the gas-phase reaction PdMe2(tmeda) → PdMe2 + tmeda (tmeda: tetramethylethylenediamine) was studied in r²SCAN-D4//PBE0-D3(BJ) (remark: not checked against measurements), where its bond dissociation enthalpy at 298 K equals 175.2 kJ/mol.
Within r²SCAN on HSE06 geometries, a native carbon interstitial in zinc blende silicon carbide (3C polytype, charge +1, spin 1/2, about D2 symmetry, nucleus: Si with 4 C at 1.88 to 1.90 Å, 3.49 Å from the atom with the most spin, mean of 4 alike) (remark: the isotropic part lacks core polarization) is found to have an isotropic ²⁹Si hyperfine coupling a of -2.44 MHz and an axial ²⁹Si hyperfine coupling b (A∥ = a + 2b) of -0.37 MHz.
the gas-phase reaction SiH3I → SiH2I + H was studied in ωB97M-V//PBE0-D3(BJ), where its bond dissociation enthalpy at 298 K equals 377.5 kJ/mol, its Gibbs energy of reaction at 298 K and 1 bar equals 340 kJ/mol, its Gibbs energy of reaction at 500 K and 1 bar equals 314 kJ/mol and its Gibbs energy of reaction at 700 K and 1 bar equals 287 kJ/mol.
The reaction [C6H6N]* + WF6 → F* + [C6H6N]WF5 at a full inhibitor layer of aniline (bound by aniline + OH* → C6H6N* + H2O; 4.5 per nm²), less one molecule per cell, on a-Al₂O₃ (7.2 OH/nm²) (1.11 nm² supercell) was studied in HSE06-D3(BJ)//r²SCAN+rVV10 (remark: not checked against measurements; from a constrained structure, not a true saddle; one patch of a glass that a learned potential made; the slab has a lower form), where its transition-state energy (relative to the separated reactants) equals 0.88 eV and its activation barrier (from the adsorbed state) equals 1.62 eV.
A Si atom (in C3H9Si; bonded to 3 C, and to O of the surface) of reacted SiHMe3 (split into C3H9Si (on O) and H (on Zr)) on pristine monoclinic ZrO₂(1̄11) (areal coverage of 0.75 per square nanometer) was studied in r²SCAN ΔSCF on r²SCAN+rVV10 geometries (remark: not checked against measurements; other products may be lower), where its core-level Si 2p3/2 binding-energy shift (relative to Si bonded to H and 3 C in gaseous SiHMe3) equals 0.02 eV, its initial-state part of the Si 2p3/2 shift (relative to Si bonded to H and 3 C in gaseous SiHMe3) equals 1.15 eV and its final-state (screening) part of the Si 2p3/2 shift (relative to Si bonded to H and 3 C in gaseous SiHMe3) equals -1.13 eV.
An O atom (bonded to 2 In and 2 Ga at 2.02 to 2.33 Å) in amorphous InGaO_x (In/Ga = 1/2) (defect-free quenched configuration #1) was studied in r²SCAN with semicore states (remark: such values missed their lab check; a learned potential made the glass; the sign means little, as η is near 1), where its quadrupole coupling C_Q of ¹⁷O equals 2.52 MHz.
WOCl2 adsorbed on W(110) was studied in RPBE//rev-vdW-DF2 (remark: the same calculation in rev-vdW-DF2 missed its lab check on binding energies; may be bound too weakly, as this method favours another spin; some starts fell apart, so it may be short-lived), where its harmonic free energy of adsorption at 10 Pa (200 °C) equals -2.29 eV, its harmonic free energy of adsorption at 10 Pa (300 °C) equals -1.99 eV and its harmonic free energy of adsorption at 10 Pa (400 °C) equals -1.70 eV.
Substitutional Ta on the Al sublattice at an anti-phase boundary on (111) in scandium trialuminide (Al₃Sc) (space group Pm3̄m) (displacement vector 1/2[11̄0]) was studied in PBEsol on rescaled r²SCAN geometries (VASP) (remark: not checked against measurements), where its segregation energy (on the site nearest the fault plane, negative if bound) equals -0.174 eV and its segregation energy (on the lowest site near the fault, negative if bound) equals -1.291 eV.
Within harmonic transition-state theory on optB88-vdW//rev-vdW-DF2, the reaction MeCpH* → (MeCp)* + H* on Si-terminated PtSi(011) (axes b < a < c) (MeCpH: 1-methylcyclopentadiene) (remark: the same calculation in rev-vdW-DF2 missed its lab check on barriers) is found to have a log10 of the forward rate constant in s⁻¹ (200 °C) of 2.3, a log10 of the forward rate constant in s⁻¹ (300 °C) of 4.4, a log10 of the forward rate constant in s⁻¹ (400 °C) of 6.0, a log10 of the backward rate constant in s⁻¹ (300 °C, per site at unit coverages) of 4.9 and a log10 of the reaction probability per collision from the gas (300 °C) of 0.0.
Mo migration by the interstitial mechanism in ZrN (space group Fm-3m) was studied in r2SCAN meta-GGA (remark: not checked against measurements), where its migration barrier (in all three dimensions) equals 1.44 eV and its solution energy at the highest saddle (against bulk Mo) equals 11.17 eV.
a free-standing (011) film of 6 cation layers cut from polar orthorhombic (Pca21) HfO2 (polar axis c, with 3 H2O taken up on each face and 1 × (H⁺ taken off on the positive face and H⁺ added on the negative face) per 37 Å² cell) was studied in HSE06 on r²SCAN+rVV10 geometries (remark: this method missed its lab check; some molecules are loosely bound and turn easily; sensitive to the arrangement of H; the k-mesh can miss a band edge), where its ionisation energy (from the bulk band edge, polarization's positive face) equals 7.28 eV and its ionisation energy (from the bulk band edge, polarization's negative face) equals 7.42 eV.
Within HSE06 on r²SCAN+rVV10 geometries, a free-standing (011) slab of nonpolar orthorhombic (Pbcn) Hf₀.₅Zr₀.₅O₂ with 3 cation layers (Miller indices referred to a 4.9 × 5.7 × 5.2 Å cell, alternating Hf and Zr planes, clean surface) (remark: not checked against measurements) is found to have an energy of the crystal that it was cut from relative to the bulk monoclinic (P21/c) phase of 84.1 meV per cation.
Within vdW-DF2, SOCl₂ on p(2×2)-O/Ru(0001), 0.25 ML O in hcp hollows (adsorbed without dissociation, 0.99/nm²) (remark: at best metastable, as a reacted form is lower in r2SCAN+rVV10) is found to have a shortest bond from adsorbate O to surface Ru of 2.33 Å.
Within HSE06 (relaxed in HSE06) + transition-state theory with r²SCAN prefactors, V_O in amorphous In-Ga-Zn-O (In:Ga:Zn = 2:3:1 at. ratio) (simulation cell of 174 atoms, sample ID 1) (remark: a learned potential made the glass; not checked against measurements) is found to have a log10 of the defect's diffusivity in cm²/s (at 100 °C, Fermi level at the conduction band minimum, with trapping at charge 0) of -23.8, a log10 of the defect's diffusivity in cm²/s (at 200 °C, Fermi level at the conduction band minimum, with trapping at charge 0) of -18.9, a log10 of the defect's diffusivity in cm²/s (at 300 °C, Fermi level at the conduction band minimum, with trapping at charge 0) of -15.7 and a log10 of the defect's diffusivity in cm²/s (at 400 °C, Fermi level at the conduction band minimum, with trapping at charge 0) of -13.6.
A vacancy of Si next to interstitial H in diamond cubic Si (space group Fd-3m) (net spin 0 μB at charge +1 and 1 μB at charge 0) was studied in HISS (remark: the carrier changes its orbital on the way; from an extrapolated curve; such barriers missed their lab check, and real ones can be far lower), where its classical capture barrier from the configuration-coordinate curves (electron capture at charge +1) equals 1.37 eV.
Within r2SCAN meta-GGA, an In atom (bonded to 5 O; 3.95 Å from the defect) at interstitial H (charge -1; as H on metal; nearest metals Zn at 1.7 Å, Zn at 1.7 Å, Zn at 2.7 Å, In at 2.9 Å and Zn at 3.0 Å) in amorphous In-Ga-Zn oxide (In:Ga:Zn = 1:1:2) (remark: such values missed their lab check, which had only other elements; a learned potential made the glass; usually not the lowest form at this charge; the sign means little, as η is near 1) is found to have a quadrupole coupling C_Q of ¹¹⁵In of -209 MHz and a field-gradient asymmetry η of 0.98.